Computed values

Ag substituting for one Rh atom in the first layer of the Rh(100) surface by BEEF-vdW on rescaled rev-vdW-DF2 geometries (remark: the same calculation in rev-vdW-DF2 missed its lab check on pure metals) -> substitution energy (Ag taken from solid Ag, Rh returned to solid Rh) -0.17 eV, segregation energy (from the like site 3.7 Å deep, negative if this site is favored) -1.26 eV
Rh2Si (101) surface (Pnma), outer planes as cut: Rh/Si/Rh/Rh at depths of 0.0/0.4/0.6/0.8 Å, axes: 5.5 × 3.9 × 7.4 Å by RPBE//rev-vdW-DF2 (remark: not checked against measurements) -> work function 4.57 eV
reaction Ti(NH2)CpCl3* → TiCpCl3* + NH2* on N/Ti-terminated TiN(100) by r2SCAN+rVV10//rev-vdW-DF2 (remark: the same calculation in rev-vdW-DF2 missed its lab check) -> activation barrier from the adsorbed reactant 1.40 eV
amorphous In-Zn-O with In:Zn = 1:3, O atom (neighbours Zn at 1.93 Å (which has 4 O), Zn at 1.96 Å (4 O), Zn at 2.00 Å (4 O), In at 2.26 Å (6 O)), no defects, quench #3, broadening = 1 eV, energy calibrated to expt. ZnO peak by r2SCAN with a full core hole (remark: not checked against measurements; a learned potential made the glass) -> peak cross-section of the O K-edge absorption (1st of 3 peaks) 1.20 Mb, peak cross-section of the O K-edge absorption (2nd of 3 peaks) 0.82 Mb, peak cross-section of the O K-edge absorption (3rd of 3 peaks) 0.65 Mb
4H-SiC, pair made of carbon-site boron and an oxygen interstitial, 4H polytype, charge +2, spin 1/2, on the quasi-cubic site of C, about Cs symmetry, nucleus: O with 1 B at 1.32 Å and 2 Si at 1.80 to 1.83 Å, part of the defect, 1.32 Å from the atom with the most spin by DFT-HSE06 -> isotropic ¹⁷O hyperfine coupling a -14.7 MHz, axial ¹⁷O hyperfine coupling b (A∥ = a + 2b) -22.6 MHz, quadrupole coupling eQVzz/h of ¹⁷O 5.93 MHz, field-gradient asymmetry η 0.86, net spin on the atom (in its Voronoi cell) 0.120 electrons, net s spin on the atom (in its PAW sphere) 0.002 electrons
the gas-phase ion-pair formation e⁻ + Ta(OMe)3 → Ta(OMe)2⁺ + OCH3⁻ + e⁻ by ωB97M-V//ωB97X-D3(BJ) (remark: not checked against measurements; a ground state's spin is unsure) -> thermochemical threshold energy at 0 K 9.94 eV
amorphous In-Ga-Zn oxide (In:Ga:Zn = 1:1:2), O atom (bonded to 2 In and 2 Zn at 1.96 to 2.28 Å), defect-free, quenched sample 5 by DFT-r2SCAN (remark: such values missed their lab check; a learned potential made the glass) -> quadrupole coupling C_Q of ¹⁷O -1.98 MHz, field-gradient asymmetry η 0.81
amorphous HfO2 with 6.7 OH/nm², reaction O-H* + HfCl4 → O-HfCl3* + HCl at a full inhibitor layer of methanesulfonic acid (bound by MeSO3H + OH* → CH3SO3* + H2O; 4.2 per nm²), less one molecule per cell,, 1.19 nm² periodic slab, gas held at 10 Pa by transition-state theory on HSE06-D3(BJ)//r2SCAN+rVV10 (remark: not checked against measurements; one patch of a glass that a learned potential made; the reference layer relaxed to a lower form; with estimated vibrations) -> Arrhenius activation energy of the reaction from the adsorbed state (250 °C) 0.80 eV, log10 of the rate constant of the reaction from the adsorbed state in s⁻¹ (250 °C) 5.4, log10 of the reaction probability per collision (250 °C) -0.2
HfCp(NMe2)3 adsorbed on bare Cu2O(111), 0.81 intact molecules per nm² by RPBE-D3//r2SCAN+rVV10 (remark: not checked against measurements; partly dissociated, with a bond stretched by over 18%; distant slab atoms move, so it may depend on the cell's size; the surface is metastable, as it has a lower form) -> adsorption energy (negative if bound) -3.38 eV
interstitial Cl in a stack of amorphous Al2O3 between Mo(110) electrodes with 6.2 more O per nm², 2.2 Å from the electrode's outer plane at interface 1, 8.9×10¹³ per cm² by LAK (remark: one site in one model; includes another atom's leaving its site; another form of the defect shifts it differently; only its sign was checked against measurements) -> shift of the electron barrier (positive if the effective work function rises) 0.37 eV
gas-phase reaction ZnCl(dmp) → ZnCl + dmp, dmp: 3-dimethylaminopropyl by a collision-limit estimate on ωB97M-V//PBE0-D3(BJ) (remark: not checked against measurements; unsure, as CCSD(T) disagrees) -> log10 of an upper bound on the high-pressure rate constant in s⁻¹ (200 °C) -18.9, log10 of an upper bound on the high-pressure rate constant in s⁻¹ (300 °C) -12.2, log10 of an upper bound on the high-pressure rate constant in s⁻¹ (400 °C) -7.4
amorphous Si2N2O substrate exposing 1.7 NH2, 3.4 OH and 3.4 NH sites per square nanometer, reaction O-H* + SiH3Me → O-SiH2Me* + H2 (SiH3Me = methylsilane), 1.18 nm² surface unit cell by r2SCAN+rVV10 (remark: its edge-sharing tetrahedra may be unusually reactive; one patch of a glass that a learned potential made; the slab has a lower form) -> length of the new Si-O bond in the product 1.64 Å
bare In0.5Ga0.5As(110), recoil ejection of As from the surface, kick along the outward normal to the As atom, which has 2 As-In and 1 As-Ga bonds to the surface and is outermost, 1.46 nm² cell at 0 K by DFT-r2SCAN (remark: not checked against measurements) -> frozen-atom removal energy (to take neutral As far away with every atom frozen) 5.22 eV
a shorted capacitor of wurtzite AlN (0001) between RhAl(110) electrodes, 8 cation planes thick, CsCl-type RhAl strained to fit the film, abrupt single-domain model by LDA on r2SCAN+rVV10 geometries (remark: the same calculation in r2SCAN+rVV10 missed its lab check; the electrode is strained by up to 6.4%; sensitive to the k-mesh; includes any change in the interface's bonding) -> change in the electron barrier on polarization switching (pointing away from the electrode minus toward it) 0.20 eV
tetragonal (P4mm) PbTiO3(001) sandwiched between short-circuited Pt(001) electrodes, 13 cation planes thick, ending in TiO2, fcc Pt strained to fit the film, abrupt single-domain model, planes counted from the interface that the polarization points away from by r2SCAN+rVV10 (remark: not checked against measurements) -> density of states at the Fermi level in cation plane 7 6.1e-05 per eV per cation, density of states at the Fermi level in cation plane 8 1.4e-05 per eV per cation, density of states at the Fermi level in cation plane 9 0.00097 per eV per cation, density of states at the Fermi level in cation plane 10 0.00073 per eV per cation, density of states at the Fermi level in cation plane 11 0.024 per eV per cation, density of states at the Fermi level in cation plane 12 0.045 per eV per cation
adsorbate-free monoclinic WO3(001) surface, ordered monolayer of the carboxylic acid C11H5F17O2 (R-COOH → RCOO* + H*, R = 1H,1H,2H,2H-perfluorodecyl, H* on a surface anion) by rev-vdW-DF2 (remark: not checked against measurements; a small difference, which magnifies errors; at one density or more, protons moved, so the layer isn't quite the equation's product) -> reaction energy per added molecule (on going from 1.84 to 3.69 per nm², negative if favourable) -2.0 eV